Simulation summary

Compound & Case & Theory & Remark & Gibbs free energy change at 25 °C from the separated reactants to transition state 1 (Si-F bond-forming step) [kJ/mol] & ΔG$_{TS4}$ relative to the sum of the isolated reactants (Si-O scission, T = 25 °C) [kJ/mol] \\
\hline
the aqueous cleavage of the Si-O bond of Si(OSiH3)F2-OSiH3 (a cluster model of SiO2) by F⁻ with NH4⁺ & 3 further explicit waters, etchant at 1 mol/L, its parts already together, associative path & ωB97M-V/SMD//B3LYP-D4 & this method missed its lab check; in ωB97M-V/SMD it lies below a neighboring minimum, so is no barrier from that side & 11.7 & 25.4 \\